Computed values

[transition-state theory on HSE06-D3(BJ)//r²SCAN+rVV10] a-SiO2 (4.1 OH/nm²), reaction [C11H19O2]* + Ru(tmm)(CO)3 → [C11H19O2]Ru(tmm)(CO)2* + CO (Ru(tmm)(CO)3 = tricarbonyl(trimethylenemethane)ruthenium) at a full inhibitor layer of 2,2,6,6-tetramethyl-3,5-heptanedione (enol) (bound by Hthd + OH* → C11H19O2* + H2O; 1.4 per nm²), 1.45 nm² surface unit cell, gas-phase pressure of 10 Pa (remark: not checked against measurements; an unconfirmed saddle; one patch of a glass that a learned potential made; the reference layer relaxed to a lower form; the slab has a lower form; with estimated vibrations): log10 of the rate constant from the adsorbed state in s⁻¹ at 250 °C = -12.1
[transition-state theory on rev-vdW-DF2//r²SCAN+rVV10] amorphous Si3N4, surface groups: 4.3 NH2/nm² + 4.3 NH/nm², reaction [C5H7O2]* + Mo(NtBu)2(NMe2)2 → NMe2* + [C5H7O2]Mo(NtBu)2(NMe2) (Mo(NtBu)2(NMe2)2 = bis(tert-butylimido)bis(dimethylamido)molybdenum) at a full inhibitor layer of acetylacetone (enol) (bound by Hacac + NH2* → C5H7O2* + NH3; 3.4 per nm²), less one molecule per cell,, 1.16 nm² surface unit cell, gas-phase pressure of 10 Pa (remark: not checked against measurements; crowded by its periodic images; from a constrained structure, not a true saddle; its edge-sharing tetrahedra may be unusually reactive; one patch of a glass that a learned potential made; the slab has a lower form; with estimated vibrations): log10 of the rate constant from the adsorbed state in s⁻¹ at 250 °C = -32.7
[transition-state theory on rev-vdW-DF2//r²SCAN+rVV10] a-Al2O3 (7.2 OH/nm²), reaction O-[C3H9Si]* + MoF6 → O-MoF5* + [C3H9Si]F at a full inhibitor layer of (dimethylamino)trimethylsilane (bound by SiMe3(NMe2) + H* → SiC3H9* + C2H7N; 2.7 per nm²), less one molecule per cell,, 1.11 nm² surface unit cell, gas-phase pressure of 10 Pa (remark: not checked against measurements; an unconfirmed saddle; one patch of a glass that a learned potential made; the slab has a lower form; with estimated vibrations): log10 of the rate constant from the adsorbed state in s⁻¹ at 400 °C = 4.7
[transition-state theory on optB88-vdW//r²SCAN+rVV10] a-HfO2 (6.7 OH/nm²), reaction [C4H9S]* + HfI4 → I* + [C4H9S]HfI3 at a full inhibitor layer of butanethiol (bound by BuSH + OH* → C4H9S* + H2O; 3.3 per nm²), less one molecule per cell,, 1.19 nm² surface unit cell, gas-phase pressure of 10 Pa (remark: not checked against measurements; from a constrained structure, not a true saddle; one patch of a glass that a learned potential made; with estimated vibrations): log10 of the rate constant from the adsorbed state in s⁻¹ at 250 °C = 11.0